S-for-anion substituted Pca21 HfO2, 6.25% of the anion sites, stress-free Hf32O60S4 cell, monodomain, 1 = long axis, 3 = polarization direction with fluorite as the nonpolar reference; r²SCAN (remark: not checked against measurements); elastic tensor component C11: 364 GPa; elastic tensor component C22: 352 GPa; elastic tensor component C33: 346 GPa; elastic tensor component C23: 127 GPa; elastic tensor component C13: 105 GPa; elastic tensor component C12: 161 GPa
cation-codoped polar orthorhombic HfO2 containing Al (6.25% of cation sites) and Mo (3.12% of cation sites), unstressed, one Hf29Al2MoO64 special quasi-random structure, single-domain, long axis labelled 1, positive 3 along the polarization relative to the fluorite parent phase; r2SCAN+rVV10 (remark: not checked against measurements); elastic tensor component C11: 326 GPa; elastic tensor component C22: 392 GPa; elastic tensor component C33: 396 GPa; elastic tensor component C23: 126 GPa; elastic tensor component C13: 90 GPa; elastic tensor component C12: 117 GPa
polar orthorhombic (Pca21) HfO2 with La on 3.12% of the cation sites and H on 1.56% of the anion sites, stress-free, one quasi-random Hf31LaO63H cell, single domain, axis 1 the long one and 3 along the polarization as counted from fluorite; PBEsol (remark: not checked against measurements); elastic tensor component C11: 375 GPa; elastic tensor component C22: 387 GPa; elastic tensor component C33: 377 GPa; elastic tensor component C23: 130 GPa; elastic tensor component C13: 115 GPa; elastic tensor component C12: 149 GPa
polar orthorhombic (Pca21) HfO2 with Mg on 3.12% of the cation sites and W on 3.12% of the cation sites, stress-free, one quasi-random Hf30MgWO64 cell, single domain, axis 1 the long one and 3 along the polarization as counted from fluorite; LDA (remark: not checked against measurements); elastic tensor component C11: 411 GPa; elastic tensor component C22: 407 GPa; elastic tensor component C33: 393 GPa; elastic tensor component C23: 135 GPa; elastic tensor component C13: 127 GPa; elastic tensor component C12: 163 GPa